DFT results

| crystal | space group | theory | result |
|---|---|---|---|
| AcAlSeO₆ | No. 149 | r²SCAN | number of electrons in occupied 3p states per Al atom 0.6; normalized first moment of the occupied Al 3p projected density of states about the VBM -3.60 eV; number of electrons in occupied 6d states per Ac atom 1.0; normalized first moment of the occupied Ac 6d projected density of states about the VBM -2.68 eV; number of electrons in occupied 5f states per Ac atom 0.4; normalized first moment of the occupied Ac 5f projected density of states about the VBM -2.02 eV |
| CaLa₂S₄ | No. 122 | r²SCAN | number of electrons in occupied 5d states per La atom 1.8; number of electrons in occupied 4f states per La atom 0.2; normalized first moment of the occupied La 4f projected density of states about the VBM -1.28 eV; number of electrons in occupied 3p states per S atom 4.9; normalized first moment of the occupied S 3p projected density of states about the VBM -1.76 eV |
| AgV₂(P₂O₇)₂ | No. 2 | r2SCAN+U | number of electrons in occupied 2p states per O atom 5.0; normalized first moment of the occupied O 2p projected density of states about the VBM -4.81 eV |
| CsBe₂F₅ | No. 213 | r²SCAN | number of electrons in occupied 5p states per Cs atom 5.9; normalized first moment of the occupied Cs 5p projected density of states about the VBM -3.86 eV; number of electrons in occupied 2p states per F atom 5.6; normalized first moment of the occupied F 2p projected density of states about the VBM -1.66 eV |
| Ba₂Sb₂O₅ | No. 62 | r²SCAN | number of electrons in occupied 5p states per Ba atom 5.9; normalized first moment of the occupied Ba 5p projected density of states about the VBM -10.87 eV; number of electrons in occupied 5s states per Sb atom 1.4; normalized first moment of the occupied Sb 5s projected density of states about the VBM -6.10 eV; number of electrons in occupied 5p states per Sb atom 1.7; normalized first moment of the occupied Sb 5p projected density of states about the VBM -3.09 eV |
| Ca2Ir3ZnGe4 | P-4m2 | r²SCAN | number of electrons in occupied 5d states per Ir atom 8.2; DOS-weighted average of E − EF over occupied Ir 5d states -2.98 eV; number of electrons in occupied 3d states per Zn atom 9.9; DOS-weighted average of E − EF over occupied Zn 3d states -7.79 eV; number of electrons in occupied 4s states per Ge atom 1.5; DOS-weighted average of E − EF over occupied Ge 4s states -9.38 eV |
| CaNi₂GeP | No. 107 | r²SCAN | number of electrons in occupied 3p states per P atom 4.0; DOS-weighted average of E − EF over occupied P 3p states -4.50 eV |
| Ni2Al2Si | Pmmn | r²SCAN | number of electrons in occupied 3d states per Ni atom 8.9; DOS-weighted average of E − EF over occupied Ni 3d states -2.71 eV; number of electrons in occupied 3p states per Al atom 2.2; DOS-weighted average of E − EF over occupied Al 3p states -4.23 eV; number of electrons in occupied 3p states per Si atom 3.0; DOS-weighted average of E − EF over occupied Si 3p states -4.72 eV |
| BaYCuCoO₅ | No. 99 | r2SCAN+U | number of electrons in occupied 5p states per Ba atom 5.9; normalized first moment of the occupied Ba 5p projected density of states about the VBM -11.42 eV; number of electrons in occupied 4d states per Y atom 1.2; normalized first moment of the occupied Y 4d projected density of states about the VBM -3.27 eV; number of electrons in occupied 3d states per Cu atom 9.2; normalized first moment of the occupied Cu 3d projected density of states about the VBM -3.77 eV |
| W2Fe3Co | P63/mmc | r²SCAN | number of electrons in occupied 5d states per W atom 5.1; DOS-weighted average of E − EF over occupied W 5d states -2.67 eV; number of electrons in occupied 3d states per Fe atom 6.7; DOS-weighted average of E − EF over occupied Fe 3d states -2.90 eV; number of electrons in occupied 3d states per Co atom 7.7; DOS-weighted average of E − EF over occupied Co 3d states -2.90 eV |
| SrAuSn₂ | No. 11 | r²SCAN | number of electrons in occupied 5d states per Au atom 9.7; DOS-weighted average of E − EF over occupied Au 5d states -5.11 eV; number of electrons in occupied 5s states per Sn atom 1.6; DOS-weighted average of E − EF over occupied Sn 5s states -7.48 eV; number of electrons in occupied 5p states per Sn atom 3.1; DOS-weighted average of E − EF over occupied Sn 5p states -2.86 eV |
| Ba4AlP4 | P42/nmc | r2SCAN+rVV10 | number of electrons in occupied 5p states per Ba atom 6.0; DOS-weighted average of E − EF over occupied Ba 5p states -12.83 eV; number of electrons in occupied 3p states per Al atom 2.0; number of electrons in occupied 3p states per P atom 4.6; DOS-weighted average of E − EF over occupied P 3p states -1.15 eV |
| YRhGa₆ | No. 123 | r²SCAN | number of electrons in occupied 4p states per Ga atom 2.1; DOS-weighted average of E − EF over occupied Ga 4p states -3.92 eV |
| Mg2RuZn6 | C2/m | r²SCAN | number of electrons in occupied 4d states per Ru atom 8.2; DOS-weighted average of E − EF over occupied Ru 4d states -1.91 eV; number of electrons in occupied 3d states per Zn atom 10; DOS-weighted average of E − EF over occupied Zn 3d states -7.72 eV |
| C₁₃H₉N₇O₈S₂Zn | No. 15 | r2SCAN+rVV10 | number of electrons in occupied 3d states per Zn atom 10; normalized first moment of the occupied Zn 3d projected density of states about the VBM -4.81 eV; number of electrons in occupied 2p states per C atom 2.5; normalized first moment of the occupied C 2p projected density of states about the VBM -5.31 eV; number of electrons in occupied 2p states per O atom 4.5; normalized first moment of the occupied O 2p projected density of states about the VBM -3.54 eV |
| Ta₂MoRh | No. 123 | r²SCAN | number of electrons in occupied 5d states per Ta atom 3.8; DOS-weighted average of E − EF over occupied Ta 5d states -2.97 eV; number of electrons in occupied 4d states per Mo atom 5.4; DOS-weighted average of E − EF over occupied Mo 4d states -2.54 eV; number of electrons in occupied 4d states per Rh atom 8.2; DOS-weighted average of E − EF over occupied Rh 4d states -3.57 eV |
| CaRh₂GaSn | No. 129 | r²SCAN | number of electrons in occupied 4d states per Rh atom 8.6; DOS-weighted average of E − EF over occupied Rh 4d states -2.55 eV; number of electrons in occupied 4s states per Ga atom 1.2; DOS-weighted average of E − EF over occupied Ga 4s states -6.86 eV; number of electrons in occupied 4p states per Ga atom 2.1; DOS-weighted average of E − EF over occupied Ga 4p states -3.36 eV |
| Ba₃BiSb | No. 14 | r2SCAN+rVV10 | number of electrons in occupied 5s states per Sb atom 1.8; normalized first moment of the occupied Sb 5s projected density of states about the VBM -7.78 eV; number of electrons in occupied 5p states per Sb atom 5.0; normalized first moment of the occupied Sb 5p projected density of states about the VBM -0.99 eV |
| K₄Ti₂(PO₄)F₉ | No. 14 | r²SCAN | number of electrons in occupied 2p states per O atom 5.0; normalized first moment of the occupied O 2p projected density of states about the VBM -2.29 eV; number of electrons in occupied 2p states per F atom 5.6; normalized first moment of the occupied F 2p projected density of states about the VBM -2.86 eV |
| ZnAlB | No. 156 | r²SCAN | number of electrons in occupied 3d states per Zn atom 10; DOS-weighted average of E − EF over occupied Zn 3d states -7.83 eV; number of electrons in occupied 3p states per Al atom 2.2; DOS-weighted average of E − EF over occupied Al 3p states -4.96 eV; number of electrons in occupied 2p states per B atom 2.7; DOS-weighted average of E − EF over occupied B 2p states -5.12 eV |
| KTlV₂O₆ | No. 15 | r²SCAN | number of electrons in occupied 3p states per K atom 6.0; normalized first moment of the occupied K 3p projected density of states about the VBM -11.64 eV; number of electrons in occupied 6s states per Tl atom 1.8; normalized first moment of the occupied Tl 6s projected density of states about the VBM -2.39 eV; number of electrons in occupied 6p states per Tl atom 0.5; normalized first moment of the occupied Tl 6p projected density of states about the VBM -3.04 eV |
| Ca₂Ir₂InGa₃ | No. 8 | r²SCAN | number of electrons in occupied 4s states per Ga atom 1.3; DOS-weighted average of E − EF over occupied Ga 4s states -6.48 eV; number of electrons in occupied 4p states per Ga atom 2.3; DOS-weighted average of E − EF over occupied Ga 4p states -3.06 eV |
| VSiTe3 | P-1 | r2SCAN+rVV10 | number of electrons in occupied 3d states per V atom 3.8; DOS-weighted average of E − EF over occupied V 3d states -1.24 eV; number of electrons in occupied 3p states per Si atom 2.6; number of electrons in occupied 5s states per Te atom 1.8; DOS-weighted average of E − EF over occupied Te 5s states -10.96 eV; number of electrons in occupied 5p states per Te atom 4.3 |
| Hf₃NiAl₂C | No. 227 | r²SCAN | number of electrons in occupied 2p states per C atom 3.3; DOS-weighted average of E − EF over occupied C 2p states -3.46 eV |